First-principles data

crystal; functional; energy of formation [eV per atom]
shandite Ni3Sn2S2; r2SCAN+rVV10; -0.42